* BiSrBS4 (space group #12), +2.4% biaxial strain in the (100) plane, other dimensions held: rev-vdW-DF2 calculated direct gap E_g,dir 1.979 eV
* PtRbO6I (space group #149): HSE06 calculated direct gap E_g,dir 3.846 eV
* K2CaH3F (space group Immm), +0.5% biaxial strain in the (001) plane: PBEsol+D4 calculated direct gap E_g,dir 3.187 eV
* SnRu3Ti2 (space group #164): HISS+SOC calculated direct gap E_g,dir 1.781 eV
* VAu3SSe3 (space group #160): HSE06 calculated direct gap E_g,dir 1.585 eV
* Bi3S3O2 (space group I4/mmm), +1.5% uniaxial strain along [100]: HSE06+D3(BJ) calculated direct gap E_g,dir 0.635 eV, energy difference ΔE with respect to the unstrained lattice 1.498 meV atom⁻¹, applied uniaxial stress (σ > 0 for tension) 1.611 GPa
* ScTaO4 (space group I-4m2), -1.5% uniaxial strain along [001]: HSE06 calculated direct gap E_g,dir 3.972 eV
* Ge2P2Te5 (space group P-3m1): HSE06 calculated direct gap E_g,dir 0.444 eV